DFT results

At the rev-vdW-DF2 level, NaBaAgSnTe2S2 in #5 (remark: doubtful: the cell and its end members may not have kept one structure) shows an energy of mixing ΔE_mix (reference states: NaBaAgSnS4 and NaBaAgSnTe4, both in space group I-4) of 17.18 meV atom⁻¹.